Crystal & Case & Method & Remark & Infrared band strength per cell for out-of-plane polarisation [km/mol] \\
\hline
otherwise H-covered Si(110) & band of the bend of GeH bonded to two Ge and two Si (2 modes per cell) at the reacting site after the step GeH3* → GeH* + H2(g) (at two bonded surface atoms (Ge-GeH3 and Ge-H)), 1.3 nm² cell & rev-vdW-DF2 & not checked against measurements; the product may have lower forms & 0.5 \\
amorphous SiO$_{2}$ surface model (OH coverage = 4.1 nm⁻²) & band of the O-H stretch of hydrogen-bonded OH bonded to Si (the higher in wavenumber of 2 such; 2 modes per cell), 1.5 nm² surface cell & HSE06-D3(BJ) & not checked against measurements; one small patch, and a learned potential made the glass & 20 \\